Simulation summary

PbCd5SeTe5 (P3m1) was studied in MACE-MPA-0 (machine-learned potential), where its heat of formation equals -0.5 eV atom⁻¹.
Ca2PI (R-3m) (uniaxial [11-20] strain of +2.4%, laterally clamped) was studied in DFT-PBE, where its lowest zone-center optical phonon frequency (negative if imaginary) equals 54.27 cm-1, its average high-frequency dielectric constant equals 5.856 and its mean long-wavelength refractive index equals 2.420.
Ti3Co3Ge2Si (P-6) ((10-10) biaxial strain, ε = +1.5%) was studied in DFT (LDA), where its N(E) within ~0.2 eV of EF equals 0.799 states/eV per atom and its max. atomic spin moment ms equals 0.001 μ_B.
Within MACE-MPA-0 (machine-learned potential), Sr2TiRuO6 (I4/m) ((001) biaxial strain, ε = -0.8%) is found to have a mean atomic volume of 12 Å³/atom.